HfZr₅N₆ (P6̄m2), neutral V_Zr defect (site 3 of 3), 48 atoms per supercell | HSE06 | density of states within about 0.4 eV of the Fermi level 0.210 states/eV per atom
Pd₃Cu₅ (Cmmm), neutral V_Pd defect (next to 8 Cu and 4 Pd), 32 atoms per supercell | r2SCAN | density of states within about 0.4 eV of the Fermi level 0.417 states/eV per atom
Co₃NiMn₄ (Im3̄m) | r2SCAN | density of states within about 0.4 eV of the Fermi level 0.657 states/eV per atom | spin polarisation near the Fermi level 64.07 % | largest spin moment on one atom 3.300 μB
Ti₄WC₄N (R3̄m), neutral V_C defect (next to 3 Ti and 3 W), 40 atoms per supercell | SG4 | density of states within about 0.4 eV of the Fermi level 0.309 states/eV per atom
Ca₇In₃O₂ (Cmmm), neutral V_In defect (next to 10 Ca and 2 In), 24 atoms per supercell | TM (remark: doubtful: the average over energy may be far from the value at the Fermi level itself, and can even change the other way) | density of states within about 0.4 eV of the Fermi level 0.430 states/eV per atom
Ag₂Zn₇ (P3̄1m), neutral Hᵢ defect, 27 atoms per supercell | BEEF-vdW | density of states within about 0.4 eV of the Fermi level 0.280 states/eV per atom
rock-salt TiC, Re_Ti defect, x_Re = 6.25% | mBEEF | density of states within about 0.4 eV of the Fermi level 0.258 states/eV per atom
Sc₄SnBiN₂ (P6̄m2), neutral Sc_Bi defect, 32 atoms per supercell | HSEsol | density of states within about 0.4 eV of the Fermi level 0.384 states/eV per atom
Al₈C₃N₄ (R3̄m), Cl_C defect (4-fold site), 1-in-12 replacement | r2SCAN+SOC | density of states within about 0.4 eV of the Fermi level 0.090 states/eV per atom
TaMo3 (P4/mmm) | HSE06 | density of states within about 0.4 eV of the Fermi level 0.408 states/eV per atom
CaLaPt₄ (F4̄3m), neutral V_Ca defect, 24 atoms per supercell | r2SCAN | density of states within about 0.4 eV of the Fermi level 0.575 states/eV per atom
TaWS4 (P-6m2), Nb substituting for W, 1 in 4 | vdW-DF-cx | density of states within about 0.4 eV of the Fermi level 0.462 states/eV per atom
Pd2Au3In (Fddd), neutral In vacancy, 36-atom cell | r2SCAN | density of states within about 0.4 eV of the Fermi level 0.325 states/eV per atom
PtAg₂Hg₂Cu₃ (Pmmm) | PBEsol | density of states within about 0.4 eV of the Fermi level 0.302 states/eV per atom | highest zone-centre vibration of the computed cell 187.4 cm⁻¹
YScAg4 (P4/mmm), Hf substituting for Y, 1 in 4 | r2SCAN | density of states within about 0.4 eV of the Fermi level 0.381 states/eV per atom
YMn₂B₂ (I4/mmm) | LDA | density of states within about 0.4 eV of the Fermi level 0.691 states/eV per atom | spin polarisation near the Fermi level 5.38 % | largest spin moment on one atom 1.847 μB
Sc4CuC2Sb (P-6m2), neutral Sc vacancy (site 2 of 2), 32-atom cell | HSE06 | density of states within about 0.4 eV of the Fermi level 0.286 states/eV per atom
HfTiAl2 (P4/mmm), Na substituting for Hf, 1 in 8 | PBEsol | density of states within about 0.4 eV of the Fermi level 0.803 states/eV per atom
Ti₈CN₄ (R3̄m), neutral V_Ti defect (4-fold site), 26 atoms per supercell | PBEsol | density of states within about 0.4 eV of the Fermi level 0.505 states/eV per atom
rock-salt InTe, Na_In defect, 1-in-16 replacement | PBEsol | density of states within about 0.4 eV of the Fermi level 0.408 states/eV per atom
Mo₂CoNi (I4/mmm), neutral V_Co defect, 32 atoms per supercell | r2SCAN | density of states within about 0.4 eV of the Fermi level 0.734 states/eV per atom | spin polarisation near the Fermi level 16.97 % | net spin moment of the cell 6.534 μB | largest spin moment on one atom 1.345 μB
ordered WGe₀.₂₅Si₁.₇₅ (P4mm), Al_Si defect (site 4 of 5), 1-in-28 replacement | PBEsol | density of states within about 0.4 eV of the Fermi level 0.173 states/eV per atom
Rh₄CuZnGa₂ (P4/mmm) | vdW-DF2 | density of states within about 0.4 eV of the Fermi level 0.611 states/eV per atom
TiNbCo₄Al₂ (P4̄m2), neutral V_Nb defect, 32 atoms per supercell | TM | density of states within about 0.4 eV of the Fermi level 0.759 states/eV per atom
ordered YAs₀.₇₅Sb₀.₂₅ (Cmmm), Se_As defect (site 1 of 2), 1-in-12 replacement | PBEsol | density of states within about 0.4 eV of the Fermi level 0.153 states/eV per atom
Ta2NbW3C6 (Cm), Hf substituting for W (site 2 of 3), 1 in 6 | rSCAN | density of states within about 0.4 eV of the Fermi level 0.517 states/eV per atom
ZrPd₆Zn (P4/mmm) | r2SCAN | density of states within about 0.4 eV of the Fermi level 0.577 states/eV per atom
Nb₂Mn₃Ge (P6₃/mmc), Bi_Ge defect, x_Bi = 16.7% | PBEsol | density of states within about 0.4 eV of the Fermi level 1.065 states/eV per atom | spin polarisation near the Fermi level 43.39 % | net spin moment of the cell 17.39 μB | largest spin moment on one atom 1.157 μB
ScPd2Pb (Fm-3m) | r2SCAN | density of states within about 0.4 eV of the Fermi level 0.462 states/eV per atom
Ba₃Au₄Al₄ (I4̄2m), neutral Alᵢ defect, 33 atoms per supercell | PBEsol | density of states within about 0.4 eV of the Fermi level 0.555 states/eV per atom
WRuNi₂ (P4/mmm), neutral V_W defect, 32 atoms per supercell | BEEF-vdW | density of states within about 0.4 eV of the Fermi level 0.898 states/eV per atom
Ru₃PtNi₂ (Pmma) | HSEsol | density of states within about 0.4 eV of the Fermi level 0.912 states/eV per atom